Computed values

Task: estimate the r²SCAN result for the (103) surface of MoCo3Al2 (space group P4/mmm) (MoCo3Al2-terminated, with MoCo3Al2 beneath).
Answer: work function φ 4.90 eV

Task: estimate the r²SCAN result for a neutral germanium monovacancy in Li2Pr2Ge3 (space group Cmcm) (Wyckoff position 8f (0, 0.06, 0.57), in the Ge-rich limit).
Answer: formation energy before relaxation 2.10 eV

Q: What does HSE06 give for Pt3TeS8 (space group R-3m)?
A: The theoretical electronic band gap of a single layer is 1.06 eV.

Q: What does r²SCAN+rVV10 give for AcH2At (space group P-3m1)?
A: The E_exf is 14.9 meV Å⁻², the layer exfoliation energy (ΔE_exf) is 30 meV atom⁻¹ and the single-layer ionization energy (IE) is 6.22 eV.

Task: estimate the HSE06 result for the sulfur-vacancy pair (S_N–V_N) in AlN.
Answer: net magnetic moment of the defect with charge +3 1 μ_B, net magnetic moment of the defect with charge +2 0 μ_B, net magnetic moment of the defect with charge +1 1 μ_B, net magnetic moment of the defect with charge 0 0 μ_B, net magnetic moment of the defect with charge -1 1 μ_B and net magnetic moment of the defect with charge -2 0 μ_B

Task: estimate the HSE06 result for O on C's site next to S on C's site in 4H-SiC (space group P63mc) (remark: O_C–S_C(+4) may not be converged).
Answer: association energy for O_C (q = +2) + S_C (q = +2) -> (O_C-S_C) (q = +4) (positive = bound) -1.71 eV

Q: What does r²SCAN with HSE06 band edges give for aluminum substituting for germanium in LiHo3Ge2O8F2 (space group C2/c)?
A: The emission FWHM at 300 K for electron capture in charge state 0 is 0.68 eV.

Task: estimate the HSE06 result for the (103) surface of CuSnIrS4 (space group Imma) (terminated by 2 S, with Cu, SnIr2 and 2 S beneath, from the bulk band edges).
Answer: ionization energy 5.64 eV

Task: estimate the HSE06 result for the nitrogen-hydrogen pair (N_As–H_i) in GaAs (remark: the host may rearrange around N_As–H_i(-1)).
Answer: net magnetic moment of the defect with charge -1 0 μ_B

Task: estimate the r²SCAN+rVV10 with HSE06 band edges result for the gold self-interstitial in Sm3Au3Bi4 (space group I-43d) (remark: 4f levels left out).
Answer: (1+/0) charge transition level above the VBM 0.77 eV and donor ionization energy (1+/0) 0.00 eV

Q: What does r²SCAN give for the (01-1) surface of VRu2Ir (space group P1) (VIr-terminated, with RuIr beneath)?
A: The work function φ is 4.99 eV.

Q: What does r²SCAN give for the (01-15) surface of Hf2Ru3Sb2 (space group R3m) (Ru-terminated, with Hf and Ru beneath)?
A: The work function φ is 4.00 eV.